formula & system & theory & remark & ¹¹⁵In quadrupolar coupling constant C_Q [MHz] \\
\hline
amorphous In-Zn-O with In:Zn = 1:1 & In atom (bonded to 5 O; 3.96 Å from the defect) at interstitial H (charge +1; as a hydroxyl; nearest metals In at 2.3 Å, Zn at 2.5 Å, In at 2.6 Å, In at 2.6 Å and In at 2.9 Å) & LAK on r2SCAN geometries & such values missed their lab check, which had only other elements; a learned potential made the glass & 175 \\